r2SCAN+rVV10 gives the reaction Hf(NMe2)4 → Hf(NMe2)3* + NMe2* (Hf(NMe2)4 = tetrakis(dimethylamido)hafnium) at a full inhibitor layer of iodoethane (bound by EtI → C2H5* + I*; 2.7 per nm²) on Cu(111) (clean surface) (1.48 nm² periodic slab model) (remark: an unconfirmed saddle; the inhibitors move aside, over an unknown barrier) an atoms-in-molecules (AIM) charge of the reacting Cu atom at the transition state of 0.21 e, an atoms-in-molecules (AIM) charge of the reacting Hf atom at the transition state of 2.33 e and an atoms-in-molecules (AIM) charge of the reacting N atom at the transition state of -1.15 e.